Computed values

r2SCAN run on YRu2 in Fd-3m finished: volume = 17.7 Å³/atom
derived from the RPA on formation and cohesion (on PBEsol's orbitals) run on LiCu2Si in Fm-3m finished: formation energy per Li atom by the RPA = -0.80 eV